crystal; case; theory; remark; result
conversion of the ring species cyclo[C(CH2CH3)CH2CH2CHCHCH]* to cyclo[C(CH2CH3)CH2CHCHCHCH]* with release of H* onto Mo(111); -; r2SCAN+rVV10//rev-vdW-DF2; not checked against measurements; ΔE of reaction with adsorbates at infinite separation -0.25 eV
2×1-reconstructed Si(100) with both atoms of each dimer terminated by one H apiece; reaction SiCl4 → SiCl3* + Cl* (opening one of the surface's Si-Si bonds), 1.18 nm² of surface per supercell; rev-vdW-DF2//r2SCAN+rVV10; "not checked against measurements; other bonds change too"; adsorbed-product state energy with respect to the isolated reactants -0.22 eV
methylated amorphous SiO2 (a model of SiOCH), with 2.8 Si-CH3 and 1.4 OH per nm²; "reaction [C8H17O3P]H* + Ru(EtCp)2 → [C8H17O3P]Ru(EtCp)* + EtCpH (Ru(EtCp)2 = bis(ethylcyclopentadienyl)ruthenium) at a full inhibitor layer of octylphosphonic acid (bound by OctPO3H2 + OH* → PC8H18O3* + H2O; 0.7 per nm²), 1.45 nm² cell"; optB88-vdW//r2SCAN+rVV10; "not checked against measurements; one patch of a glass that a learned potential made; the slab may have a lower form"; adsorbed-product state energy with respect to the isolated reactants -0.19 eV
amorphous MoO3 with 4.1 OH/nm² (model of the native oxide on Mo); reaction Hf(MeCp)2Me(OMe) → Hf(MeCp)2(OMe)* + Me* (Hf(MeCp)2Me(OMe) = methoxo(methyl)bis(methylcyclopentadienyl)hafnium), 1.46 nm² of surface per supercell; r2SCAN+rVV10; "not checked against measurements; one patch of a glass that a learned potential made"; adsorbed-product state energy with respect to the isolated reactants -2.03 eV